Computed values

hydroxylated α-cristobalite SiO2(101) with 4.9 single silanols per nm², reaction O-AlMeCl* + O3 → O-AlCl(CH2-OOOH)* (oxidant's insertion; following O-H* + AlMe2Cl → O-AlMeCl* + CH4; the grafted Al is bonded to one O and one OH of the surface), surface supercell of 1.63 nm²; HSE06-D3(BJ)//r2SCAN+rVV10 (remark: not checked against measurements); adsorption energy prior to reaction, negative for binding -0.30 eV; overall reaction energy, from the separated reactants to the product -2.14 eV; reaction energy relative to the separated reactants, product at the best site found -2.31 eV
H-terminated Ge(111) with one H per top-layer Ge atom, etch step I(g) → I (on the site's own Ge), with none of the surface's bonds parted (the first reaction of I• near the Ge-Ge back bond of (*Ge)3GeI), cell area 1.25 nm²; HSE06-D3(BJ)//r2SCAN+rVV10 with a CCSD(T) cluster correction (remark: not checked against measurements; without the halogen atom's spin-orbit coupling); pre-reaction adsorption energy, negative for a bound state -0.38 eV
(2×1) Si(100) with one hydrogen atom chemisorbed on each atom of the surface dimers, etch step (*Si)2(*SiH)Si• + CH3Cl(g) → (*Si)2(*SiH)SiCl + CH3(g) (the dangling bond taking Cl from CH3Cl), in-plane cell area of 1.18 nm²; RPBE//r2SCAN+rVV10 (remark: not checked against measurements); pre-reaction adsorption energy (negative = favorable) 0.16 eV; energy of the separated products relative to the separated reactants -0.29 eV; reaction energy from separated reactants to adsorbed products -0.26 eV; energy required to desorb the volatile reaction product -0.03 eV
a-Si3N4 surface at coverages of 4.3 nm⁻² for NH2 and 4.3 nm⁻² for NH, etch step (*N)SiF3 + HF(g) → *NH + SiF4(g) (HF breaking the last Si-N back bond; once the site has reacted with 2 HF), reaction site: Si, initial bonds to F: 1.57, 1.58 and 1.59 Å, to N: 1.68 Å, bond broken: 1.68 Å, cell area: 1.16 nm²; rev-vdW-DF2//r2SCAN+rVV10 (remark: not checked against measurements; one patch of a glass that a learned potential made; one site of one small amorphous model; the reference surface relaxed to a lower form; the surface is metastable, as it has a lower form); pre-reaction adsorption energy (negative = favorable) -0.80 eV